DFT results

We ran r²SCAN on ZrNiP2 in P4/nmm and found that its electron phonon coupling lambda is 0.33, its three lowest branches share of lambda is 26 %, its superconducting temperature is 0.00 K, its superconducting temperature anisotropic is 0.11 K, its Sommerfeld coefficient with phonon enhancement is 2.9 mJ/(K² mol of formula units) and its states of both spins at Fermi level is 0.24 per eV per atom. We ran r²SCAN on LiLaGe₂ in Pnma and found that its electron phonon coupling lambda is 0.29, its three lowest branches share of lambda is 8 %, its superconducting temperature is 0.00 K, its superconducting temperature anisotropic is 0.00 K, its Sommerfeld coefficient with phonon enhancement is 2.8 mJ/(K² mol of formula units) and its states of both spins at Fermi level is 0.23 per eV per atom.